Formula & Symmetry & Theory & Pair-breaking current density in the absence of defects [MA/cm²] \\
\hline
Ti$_4$TaN$_5$ & #160 & derived from Eliashberg theory (on r2SCAN's linear response, with PBEsol's spin-orbit correction) & 35 \\